DFT results

crystal, space group, case, functional, remark, result
Hf3RuPd2 (110) surface, "P4/mmm, #123", 4.5 Å film, DFT (PBEsol), -, density of states within about 0.2 eV of the Fermi energy 0.779 states/eV per atom
YAg4Al8, C2/m, "neutral Ag-on-Al antisite (12-fold site), 26-atom cell", MS2, -, density of states within about 0.4 eV of the Fermi energy 0.268 states/eV per atom
KBaSb, P63/mmc, "(11-20) surface, 6.0 Å film", MS2, -, ionization energy 2.49 eV
NbRh, -, "thin (001)-oriented layer, about 11 Å thick, with Ta for the outermost Nb", HISS, -, computed energy band gap 0.00 eV
wolframite-type GaTaO4, P2/c, "Ca substituting for Ga, 1 in 4", MACE-MPA-0 (machine-learned potential), -, substitution energy E_sub -1.15 eV
Y2VAsO8 (100) surface, "I-4m2, #119", 3.5 Å film, EV93, -, computed energy band gap 3.76 eV
Hf3Pt2Se10, C2/m, -, HSE06+D3, -, cell volume per atom 24.4 Å³ per atom
Ti4MoCo3, "P4/mmm, #123", -, DFT (PBEsol), -, density of states within about 0.4 eV of the Fermi energy 1.004 states/eV per atom
Ni5Cu4, I4/mmm, -, DFT (PBEsol), -, density of states within about 0.2 eV of the Fermi energy 1.324 states/eV per atom; spin polarization P close to the Fermi level -20.46 %; modulus of rigidity (Hill average) 80.20 GPa; aggregate Young's modulus Y (VRH) 212.4 GPa; elastic stiffness coefficient c11 340.3 GPa; elastic stiffness coefficient c12 96.21 GPa
ScPdP, Pnma, "(001) surface, 11.2 Å film", DFT (PBEsol), -, surface energy per unit area 1.99 J/m²
NbAsO5, "P4/n, #85", "Sn substituting for Nb (SnNb), 1 in 4", TASK, -, total magnetic moment per cell 1.001 Bohr magnetons; maximum site-projected spin moment 0.714 Bohr magnetons
Co4InSn4Pb3, Amm2, -, SevenNet-l3i5 (machine-learned potential), -, E_form 0.03 eV/atom
Fe5Co4, "I4/mmm, #139", -, MACE-MPA-0 (machine-learned potential), -, cell volume per atom 11.7 Å³ per atom
In6N3PAs2, "Cm, #8", -, optB88-vdW, "doubtful: the k-points may have missed a band edge, or a crossing of bands", computed HOMO-LUMO gap 0.041 eV
FeCo3Ge (001) surface, "Cmcm, #63", 5.9 Å film, DFT (PBEsol), -, computed energy band gap 0.00 eV
MnFe, "P-3m1, #164", -, HSEsol, -, density of states within about 0.2 eV of the Fermi energy 0.780 states/eV per atom; mean magnitude of the group velocity on the Fermi surface 4.435 10⁵ m/s